Calculated properties

r2SCAN predicts that LaAu2ZnAl2 (P-3m1, #164) has a nearest neighbours (Au–Al) of 2.55 Å, a nearest neighbours (Zn–Al) of 2.84 Å and a nearest neighbours (La–Au) of 3.30 Å.
r2SCAN+rVV10 gives C19H16O3 (P-1, #2) a nearest neighbours (C–H) of 1.08 Å, a nearest neighbours (C–O) of 1.22 Å and a nearest neighbours (C–C) of 1.37 Å.
r2SCAN predicts that NdRuSi2 (P21/m) has a nearest neighbours (Ru–Si) of 2.36 Å and a nearest neighbours (Nd–Si) of 2.99 Å.
r2SCAN gives Pt5Cu4Ga (P4/mmm) a nearest neighbours (Pt–Cu) of 2.62 Å and a nearest neighbours (Pt–Ga) of 2.63 Å.
r2SCAN predicts that CaAlSn (Pnma, #62) has a nearest neighbours (Al–Sn) of 2.82 Å and a nearest neighbours (Ca–Sn) of 3.23 Å.
r2SCAN+rVV10 gives C8H15NO2 (P-1, #2) a nearest neighbours (H–N) of 1.04 Å, a nearest neighbours (C–H) of 1.09 Å and a nearest neighbours (C–O) of 1.26 Å.
r2SCAN+U predicts that BaZnFeF7 (P21/c, #14) has a nearest neighbours (Fe–F) of 1.89 Å, a nearest neighbours (Zn–F) of 1.91 Å and a nearest neighbours (Ba–F) of 2.62 Å.
r2SCAN+U+rVV10 gives TlCuBr5 (C2/c, #15) a nearest neighbours (Cu–Br) of 2.34 Å and a nearest neighbours (Tl–Br) of 2.57 Å.
r2SCAN+U gives BiNiB3O7 (Aem2, #39) a nearest neighbours (B–O) of 1.42 Å, a nearest neighbours (Ni–O) of 1.99 Å and a nearest neighbours (Bi–O) of 2.22 Å.
r2SCAN+rVV10 predicts that Nb4PTe4 (Pbam, #55) has a nearest neighbours (P–P) of 2.42 Å, a nearest neighbours (Nb–P) of 2.54 Å and a nearest neighbours (Nb–Te) of 2.83 Å.
r2SCAN+rVV10 predicts that NaPb2Cl5 (Cmcm, #63) has a nearest neighbours (Na–Cl) of 2.76 Å and a nearest neighbours (Pb–Cl) of 2.76 Å.
r2SCAN+rVV10 predicts that LiCa2ScTe4 (P2/m) has a nearest neighbours (Sc–Te) of 2.93 Å, a nearest neighbours (Li–Te) of 2.97 Å and a nearest neighbours (Ca–Te) of 3.12 Å.
r2SCAN predicts that Na3LaBi2S6 (C2/m, #12) has a nearest neighbours (Bi–S) of 2.84 Å, a nearest neighbours (La–S) of 2.89 Å and a nearest neighbours (Na–S) of 2.89 Å.
r2SCAN gives Mn2As (Pnma, #62) a nearest neighbours (Mn–As) of 2.44 Å.
r2SCAN gives Ba3Ga2Ge2 (C2/m) a nearest neighbours (Ga–Ge) of 2.56 Å, a nearest neighbours (Ba–Ge) of 3.36 Å and a nearest neighbours (Ba–Ga) of 3.42 Å.
r2SCAN+rVV10 gives C10H14Br2ClN (P-1) a nearest neighbours (H–N) of 1.04 Å, a nearest neighbours (C–H) of 1.08 Å, a nearest neighbours (C–C) of 1.39 Å, a nearest neighbours (C–Br) of 1.89 Å and a nearest neighbours (H–Cl) of 2.07 Å.